DFT results

Within LAK on r2SCAN geometries, an In atom (bonded to 5 O; 2.60 Å from the defect) at two interstitial H from a split H2 (charge 0; as one H on metal and a hydroxyl; the metals nearest to either H are Zn at 1.6 Å, Zn at 1.7 Å, In at 2.6 Å, Zn at 2.6 Å and In at 2.6 Å) in amorphous In-Zn-O with In:Zn = 2:1 (remark: such values missed their lab check, which had only other elements; a learned potential made the glass) is found to have a quadrupole coupling C_Q of ¹¹⁵In of 374 MHz.
Within HSE06 on r2SCAN geometries, an In atom (bonded to 6 O; 2.63 Å from the defect) at interstitial H (charge -1; as a hydroxyl; nearest metals In at 2.4 Å, Ga at 2.4 Å, In at 2.6 Å, In at 2.6 Å and In at 3.1 Å) in amorphous In-Ga-O with In:Ga = 2:1 (remark: such values missed their lab check, which had only other elements; a learned potential made the glass; metals trap two of the electrons, and in HSE06 such forms are almost never as stable as charge +1; includes a lasting rearrangement of the glass) is found to have a quadrupole coupling C_Q of ¹¹⁵In of -53 MHz.
An In atom (bonded to 5 O; to 6 O without the defect; 2.59 Å from the defect) at an O vacancy (charge 0; the missing O was bonded to 4 In; nearest metals In at 1.7 Å, In at 2.3 Å, In at 2.6 Å, In at 2.7 Å and Ga at 2.9 Å) in amorphous In-Ga oxide (In:Ga = 3:1) was studied in HSE06 on r2SCAN geometries (remark: such values missed their lab check, which had only other elements; a learned potential made the glass; it may ionize in a larger cell), where its quadrupole coupling C_Q of ¹¹⁵In equals 179 MHz.
Within LAK on r2SCAN geometries, an In atom (bonded to 6 O; 3.67 Å from the defect) (the lower in coupling of 2 such) at an O vacancy with one H 2.7 Å away (charge -1; as H on metal; the missing O was bonded to 2 In and 1 Ga; the metals nearest to the vacant site are In at 1.5 Å, Ga at 1.7 Å, In at 2.9 Å, Zn at 3.2 Å and In at 3.3 Å) in amorphous oxide with a metal composition of In:Ga:Zn = 3:1:1 (remark: such values missed their lab check, which had only other elements; a learned potential made the glass; metals trap two of the electrons, and in HSE06 such forms are almost never as stable as charge +1; includes a lasting rearrangement of the glass) is found to have a quadrupole coupling C_Q of ¹¹⁵In of 155 MHz.
An In atom (bonded to 6 O; to 5 O without the defect; 2.88 Å from the defect) at interstitial H (charge -1; as a hydroxyl; nearest metals Zn at 2.4 Å, In at 2.6 Å, In at 2.6 Å, In at 2.7 Å and In at 2.9 Å) in amorphous In-Zn-O with In:Zn = 5:1 was studied in HSE06 on r2SCAN geometries (remark: such values missed their lab check, which had only other elements; a learned potential made the glass; metals trap two of the electrons, and in HSE06 such forms are almost never as stable as charge +1; includes a lasting rearrangement of the glass), where its quadrupole coupling C_Q of ¹¹⁵In equals 163 MHz.
Within LAK on r2SCAN geometries, an In atom (bonded to 6 O; to 5 O without the defect; 3.56 Å from the defect) at interstitial H (charge -1; as a hydroxyl; nearest metals Ga at 2.3 Å, In at 2.5 Å, In at 2.5 Å, In at 2.8 Å and Ga at 3.1 Å) in amorphous In-Ga-O with In:Ga = 1:2 (remark: such values missed their lab check, which had only other elements; a learned potential made the glass; metals trap two of the electrons, and in HSE06 such forms are almost never as stable as charge +1; includes a lasting rearrangement of the glass) is found to have a quadrupole coupling C_Q of ¹¹⁵In of 101 MHz.